Calculated properties

| Compound | Symmetry | Functional | Energy of formation [eV per atom] |
|---|---|---|---|
| ZnAl2S4 (zinc thioaluminate) | I41/a | r2SCAN | -1.11 |
| Re2W2Na2O13 | I4/mmm | r2SCAN | -2.03 |